Simulation summary

With HSE06 on r2SCAN geometries, we obtain for a Ga atom (bonded to 4 O at 1.81 to 1.92 Å) in amorphous indium gallium zinc oxide with an atomic ratio of In:Ga:Zn = 1:3:2 (quenched structure 1, no defects) (remark: such values missed their lab check; a learned potential made the glass) a gallium-71 quadrupolar coupling C_Q of -15.1 MHz.
Calculations on a Ga atom (bonded to 5 O; 2.31 Å from the defect) at interstitial H (charge -1; as a hydroxyl; nearest metals Zn at 2.3 Å, Ga at 2.3 Å, Ga at 2.5 Å, Ga at 2.6 Å and Zn at 2.9 Å) in InGaZnO4 (amorphous) with LAK on r2SCAN geometries (remark: such values missed their lab check; a learned potential made the glass; it may ionize in a larger cell; metals trap two of the electrons, and in HSE06 such forms are almost never as stable as charge +1) yield a gallium-71 quadrupolar coupling C_Q of -22.1 MHz.
Calculations on a Ga atom (bonded to 5 O; 2.94 Å from the defect) at an O vacancy holding one H (charge -1; as H on metal; the missing O was bonded to 1 In and 2 Ga; nearest metals Ga at 1.9 Å, Ga at 2.0 Å, In at 2.2 Å, In at 3.1 Å and Ga at 3.2 Å) in amorphous In-Ga oxide (In:Ga = 1:1) with r²SCAN (remark: such values missed their lab check; a learned potential made the glass; it may ionize in a larger cell; metals trap two of the electrons, and in HSE06 such forms are almost never as stable as charge +1) yield a gallium-71 quadrupolar coupling C_Q of -11.3 MHz and a quadrupolar asymmetry parameter η_Q of 0.77.
With HSE06 on r2SCAN geometries, we obtain for a Ga atom (bonded to 4 O; 3.90 Å from the defect) at interstitial H (charge +1; as a hydroxyl; nearest metals Ga at 2.5 Å, In at 2.7 Å, In at 3.0 Å, In at 3.3 Å and Zn at 3.5 Å) in amorphous indium gallium zinc oxide with an atomic ratio of In:Ga:Zn = 2:1:1 (remark: such values missed their lab check; a learned potential made the glass; the sign means little, as η is near 1) a gallium-71 quadrupolar coupling C_Q of -13.7 MHz.
With HSE06 on r2SCAN geometries, we obtain for a Ga atom (bonded to 4 O; 2.71 Å from the defect) at interstitial H (charge +1; as a hydroxyl; nearest metals Ga at 2.4 Å, Ga at 2.5 Å, Ga at 2.6 Å, Ga at 2.7 Å and Ga at 3.2 Å) in Ga2O3 (amorphous) (remark: such values missed their lab check; a learned potential made the glass; the sign means little, as η is near 1) a gallium-71 quadrupolar coupling C_Q of -11.4 MHz.
Calculations on a Ga atom (bonded to 4 O; to 5 O without the defect; 2.34 Å from the defect) at an O vacancy holding two H (charge +2; as one H on metal and a hydroxyl; the missing O was bonded to 1 In and 3 Ga; nearest metals Ga at 1.9 Å, Ga at 2.2 Å, Ga at 2.3 Å, In at 2.5 Å and Ga at 3.6 Å) in amorphous In-Ga mixed oxide with a molar In-to-Ga ratio of 1:5 with r²SCAN (remark: such values missed their lab check; a learned potential made the glass; the sign means little, as η is near 1) yield a gallium-71 quadrupolar coupling C_Q of 20.3 MHz and a quadrupolar asymmetry parameter η_Q of 0.94.
Calculations on a Ga atom (bonded to 5 O; 3.73 Å from the defect) at an O vacancy (charge +2; the missing O was bonded to 2 In and 2 Zn; nearest metals In at 2.2 Å, Zn at 2.3 Å, Zn at 2.4 Å, In at 2.5 Å and In at 3.4 Å) in amorphous indium gallium zinc oxide with an atomic ratio of In:Ga:Zn = 4:2:3 with HSE06 on r2SCAN geometries (remark: such values missed their lab check; a learned potential made the glass) yield a gallium-71 quadrupolar coupling C_Q of -13.0 MHz.
Calculations on a Ga atom (bonded to 4 O; 2.86 Å from the defect) at interstitial H (charge +1; as a hydroxyl; nearest metals Zn at 2.3 Å, Zn at 2.5 Å, In at 2.7 Å, Ga at 2.9 Å and Ga at 3.0 Å) in amorphous indium gallium zinc oxide with an atomic ratio of In:Ga:Zn = 2:2:1 with r²SCAN (remark: such values missed their lab check; a learned potential made the glass; includes a lasting rearrangement of the glass) yield a gallium-71 quadrupolar coupling C_Q of 21.4 MHz and a quadrupolar asymmetry parameter η_Q of 0.29.